- Si2GeS6 (Fdd2): GAM energy of formation -0.52 eV/atom
- orthorhombic ordered Ga1.5Al1.5P2Bi (Pmm2), at the lattice parameters of Ga3Al3P4Sb2: TASK computed smallest direct gap 0.986 eV
- tetragonal Sr2Fe2OSe2F2 (I4/mmm), under an applied pressure of 12 GPa: DFT (PBEsol) volume 13.9 Å³/atom
- MgHfO3 (R-3): SevenNet-0 (machine-learned potential) volume 11.7 Å³/atom